Computed values

Within HSE06, the (101) facet of Sc2Cu2In intermetallic [P4/mbm] (12.3 Å thick) (remark: doubtful: it includes the strain energy of another functional's geometry) is found to have a surface energy of 1.45 J/m2.

The (10-10) facet of tantalum chromium aluminum carbide TaCrAlC [P6_3mc] (7.7 Å thick) was studied in HSE06 (remark: doubtful: it includes the strain energy of another functional's geometry), where its surface energy equals 1.88 J/m2.

The (110) facet of MgScNi intermetallic [P4/mmm] (6.7 Å thick) was studied in SevenNet-0 (machine-learned potential), where its surface energy equals 1.03 J/m2.

The (10-11) facet of Pt2Sn5 intermetallic [R-3m] (7.8 Å thick) was studied in PET-MAD-S 1.6 (machine-learned potential), where its surface energy equals 0.64 J/m2.

The (100) facet of Mg2Si (magnesium silicide) [P4/nmm] (4.1 Å thick) was studied in HSE06 (remark: doubtful: it includes the strain energy of another functional's geometry), where its surface energy equals 0.66 J/m2.

Within MACE-MPA-0 (machine-learned potential), the (110) facet of Zr2MoCu intermetallic [P4/mmm] (7.1 Å thick) is found to have a surface energy of 1.82 J/m2.

The (110) facet of PuIn intermetallic [P4/mmm] (11.0 Å thick) was studied in PET-OMat-S (machine-learned potential), where its surface energy equals 0.87 J/m2.

Within PET-OMAD-S (machine-learned potential), a (110)-oriented Sr2GeN2 surface [Cmce] (7.3 Å thick) is found to have a surface energy of 0.79 J/m2.

Within HSE06, a (001)-oriented BaAg2GeS4 surface [I222] (11.9 Å thick) is found to have a surface energy of 0.27 J/m2.

The (100) facet of lanthanum cobalt phosphide LaCo2P2 [P4/nmm] (8.0 Å thick) was studied in PBEsol, where its surface energy equals 1.42 J/m2.

Within HISS, the (10-11) facet of Ta6Mo intermetallic [R-3] (8.2 Å thick) (remark: doubtful: it includes the strain energy of another functional's geometry) is found to have a surface energy of 3.22 J/m2.

Within r²SCAN, the (110) surface of SrCu3Ge2 [C2/m] (11.6 Å film) is found to have a surface energy of 1.10 J/m2.

The (10-10) facet of Mg3Y3Rh2Zn intermetallic [P-62m] (19.2 Å thick) was studied in WC (remark: doubtful: it includes the strain energy of another functional's geometry), where its surface energy equals 1.39 J/m2.

Within PBEsol, a (110)-oriented Ag5SF4 surface [I4/m] (11.0 Å thick) is found to have a surface energy of 0.35 J/m2.

The (0001) facet of Mg3BN3 (magnesium boron nitride) [P6_3/m] (11.2 Å thick) was studied in WC (remark: doubtful: it includes the strain energy of another functional's geometry), where its surface energy equals 0.74 J/m2.

Within HSE12s+SOC, a (110)-oriented CrB-type YGe surface (11.8 Å thick) (remark: doubtful: it includes the strain energy of another functional's geometry) is found to have a surface energy of 1.62 J/m2.

The (100) facet of GaSb (gallium antimonide) [I-4m2] (10.9 Å thick) was studied in HSEsol (remark: doubtful: it includes the strain energy of another functional's geometry), where its surface energy equals 0.48 J/m2.

The (001) facet of yttrium rhodium aluminum germanide Y2RhAl4Ge2 [I4/mmm] (9.8 Å thick) was studied in HSE06 (remark: doubtful: it includes the strain energy of another functional's geometry), where its surface energy equals 1.04 J/m2.

The (11-20) facet of manganese zinc gallium carbide Mn4ZnGaC2 [P-6m2] (5.7 Å thick) was studied in HSE06 (remark: doubtful: it includes the strain energy of another functional's geometry), where its surface energy equals 1.87 J/m2.

Within SevenNet-0 (machine-learned potential), the (010) facet of Pd5Sn intermetallic [Cmmm] (11.4 Å thick) is found to have a surface energy of 1.48 J/m2.

Within r²SCAN, the (010) facet of ZrPdSn intermetallic [Pnma] (9.0 Å thick) (remark: doubtful: it includes the strain energy of another functional's geometry) is found to have a surface energy of 1.48 J/m2.

Within r2SCAN+SOC, the (110) facet of indium mercury telluride In6HgTe4 [P-1] (8.1 Å thick) (remark: doubtful: it includes the strain energy of another functional's geometry) is found to have a surface energy of 0.12 J/m2.

The (100) facet of Ca2Pd2Cu intermetallic [Immm] (8.5 Å thick) was studied in HSE06 (remark: doubtful: it includes the strain energy of another functional's geometry), where its surface energy equals 0.93 J/m2.

The (001) facet of MgY6Ru5 intermetallic [Immm] (14.4 Å thick) was studied in PBEsol, where its surface energy equals 1.66 J/m2.

Within HSE06, the (11-20) facet of magnesium beryllium zinc sulfide MgBe2Zn2S5 [R3m] (5.5 Å thick) is found to have a surface energy of 0.47 J/m2.

Within r²SCAN, a (001)-oriented YAgSSe surface [P2_1] (13.0 Å thick) is found to have a surface energy of 0.56 J/m2.

Within PBEsol, the (100) facet of MnCoNi2 intermetallic [I4/mmm] (6.9 Å thick) is found to have a surface energy of 2.68 J/m2.

Within WC, the (010) facet of indium aluminum phosphide InAl2P3 [Cc] (17.8 Å thick) (remark: doubtful: it includes the strain energy of another functional's geometry) is found to have a surface energy of 0.87 J/m2.

Within LDA, a (010)-oriented ordered AlP0.2As0.2Sb0.6 surface [Imm2] (8.4 Å thick) (remark: doubtful: it includes the strain energy of another functional's geometry) is found to have a surface energy of 0.75 J/m2.

Within WC, the (001) facet of SnS (tin(II) sulfide) [P2_12_12_1] (8.3 Å thick) (remark: doubtful: it includes the strain energy of another functional's geometry) is found to have a surface energy of 0.35 J/m2.

Within WC, the (11-20) facet of PtAg3 intermetallic [R-3m] (7.0 Å thick) (remark: doubtful: it includes the strain energy of another functional's geometry) is found to have a surface energy of 1.63 J/m2.

The (11-20) facet of LaRhGa intermetallic [P6_3/mmc] (8.7 Å thick) was studied in PET-OMAD-S (machine-learned potential) (remark: doubtful: the cells may differ in a second way, such as a distortion that only some of them made, so their differences needn't come from the stated change), where its surface energy equals 1.06 J/m2.